Computed values

crystal & space group & case & functional & remark & bond distance r_Cd–Te (bond with the largest elongation, ε$_{tensile}$ = 45%) [Å] & bond distance r_Cd–Te (bond with the largest elongation, ε$_{tensile}$ = 48%) [Å] & bond distance r_Cd–Te (bond with the largest elongation, ε$_{tensile}$ = 51%) [Å] & bond distance r_Cd–Te (bond with the largest elongation, ε$_{tensile}$ = 54%) [Å] & bond distance r_Cd–Te (bond with the largest elongation, ε$_{tensile}$ = 57%) [Å] \\
\hline
CdTe & F-43m & in uniaxial strain normal to (100), lateral lattice held & r2SCAN & past the first instability in r2SCAN & 3.319 & 3.354 & 3.390 & 3.426 & 3.462 \\